When 6H-SiC (P63mc) is calculated with SevenNet-l3i5 (machine-learned potential), the total energy with respect to the R3m structure is -0.75 meV per atom.